DFT results

Task: estimate the r2SCAN with HSE06 band edges result for a vacancy on the fluorine sublattice (V$_{\mathrm{F}}$) in AlSr$_2$BaO$_4$F (space group I4/mcm).
Answer: unpaired electron count at charge +1 0.00, unpaired electron count at charge 0 1 and unpaired electron count at charge -1 0.00

Q: What does r2SCAN+rVV10 give for the (101) face of C$_7$H$_6$AgF$_3$N$_4$O$_3$S (space group P2$_1$) (H-terminated, with F (out of CNHF), CNH (out of CNHF) and 2 C beneath, from the bulk band edges)?
A: The EA is 1.92 eV.

Task: estimate the r²SCAN result for the (010) face of La$_2$NCl$_3$ (space group Ibam) (Cl-terminated, with La beneath, from the bulk band edges).
Answer: E$_{vac}$ − E$_{VBM}$ 6.44 eV

Q: What does r2SCAN+U give for the (01$\bar{1}$2) face of BaCo$_2$P$_2$O$_8$ (space group R$\bar{3}$) (O-terminated, with Co beneath)?
A: The calculated E$_g$(surface) is 2.86 eV.

Q: What does r2SCAN+rVV10 with HSE06 band edges give for phosphorus substituting for selenium (P$_{\mathrm{Se}}$) in ScSiSe$_3$ (space group R$\bar{3}$) (under the most favorable growth conditions for the defect)?
A: The charge-state +1 formation energy (E$_F$ at the VB maximum) is 0.97 eV, the charge-state 0 formation energy (E$_F$ at the VB maximum) is 1.73 eV and the charge-state -1 formation energy (E$_F$ at the VB maximum) is 2.73 eV.

Q: What does HSE06 give for Zr on Ba's site in BaZr4(PO4)6 (space group R-3)?
A: The E(+1/+2) - E$_{VBM}$ is 3.42 eV, the E$_{CBM}$ - E(+1/+2) is 3.01 eV, the E(0/+1) - E$_{VBM}$ is 4.41 eV and the E$_{CBM}$ - E(0/+1) is 2.02 eV.

Q: What does r2SCAN with HSE06 band edges give for an aluminum antisite on the copper site (Al$_{\mathrm{Cu}}$) in Al$_2$Cu$_2$TeS$_3$ (space group C2) (remark: further charges may be stable)?
A: The E(0/+2) - E$_{VBM}$ is 1.46 eV and the E$_{CBM}$ - E(0/+2) is 0.92 eV.

Task: estimate the r2SCAN with HSE06 band edges result for Eu on Ca's site in Ca2LaNbO6 (space group R3) (site 3a at 0 0 0).
Answer: ZPL for capture of a valence-band hole (initial charge state 0) 3.16 eV, E$_{rel}$ (h⁺ capture at q = 0) 0.82 eV, ⟨ħω⟩ (h⁺ capture, initial q = 0) 58 meV, HR factor S, lower limit (h⁺ capture, charge state 0) 14.3, classical barrier for nonradiative hole capture in charge state 0 1.66 eV and peak photon energy emitted if hole capture by the 0 charge state is radiative 2.33 eV

Q: What does HSE06 give for a tellurium antisite on the zinc site (Te$_{\mathrm{Zn}}$) in Zn$_2$HgTe$_3$ (space group Cc) (4a (0.0, 0.42, 0.0))?
A: The E(+1/+2) - E$_{VBM}$ is 0.19 eV, the E$_{CBM}$ - E(+1/+2) is 1.25 eV, the E(0/+1) - E$_{VBM}$ is 0.44 eV, the E$_{CBM}$ - E(0/+1) is 1.00 eV, the E(-2/0) - E$_{VBM}$ is 1.18 eV and the E$_{CBM}$ - E(-2/0) is 0.26 eV.

Q: What does HSE06 give for silicon substituting for aluminum (Si$_{\mathrm{Al}}$) in Al$_4$Y$_2$Sr$_6$O$_{15}$ (space group C2) (Wyckoff 4c, x = 0.01, y = 0.5, z = 0.23)?
A: The E(-1/+1) - E$_{VBM}$ is 5.28 eV and the E$_{CBM}$ - E(-1/+1) is 0.45 eV.

Q: What does HSE06 give for oxygen substituting for arsenic (O$_{\mathrm{As}}$) in ordered Ga$_{0.875}$Al$_{0.125}$As (space group F$\bar{4}$3m) (atomic position 16e: 0.38, 0.38, 0.38)?
A: The ZPL for capture of a valence-band hole (initial charge state 0) is 0.77 eV, the E$_{rel}$ (h⁺ capture at q = 0) is 0.08 eV, the peak photon energy emitted if hole capture by the 0 charge state is radiative is 0.69 eV and the emission linewidth at 300 K for hole capture by the 0 charge state is 0.15 eV.

Q: What does r²SCAN give for the (20$\bar{1}$) face of PdAg$_2$P$_2$O$_7$ (space group C2/c) (terminated by a half layer of PdO$_2$, with O beneath)?
A: The surface energy is 0.52 J m⁻².